Calculated properties

cubic diamond (C) by RPBE → calculated energy gap 4.1 eV [measured: band gap 5.4 eV (diamond, 300 K)]